Simulation summary

free-standing (-111) slab of monoclinic (P21/c) ZrO2 with 6 cation layers, bare, doped with 1 Ge for Zr per 44 Å² cell, dopants in the second cation layer; r2SCAN on r2SCAN+rVV10 geometries (remark: the same calculation in r2SCAN+rVV10 missed its lab check); segregation energy from the film's middle (negative if favorable) -0.036 eV per Ge